hexagonal Al₃B₃N₃SbP₂ [P6̄2m, #189] was studied in PBE+D3(BJ) (remark: doubtful: the cell and its end members may not have kept one structure), where its energy of mixing from AlBNP and AlBNSb in the P-6m2 structure equals -51.69 meV/atom.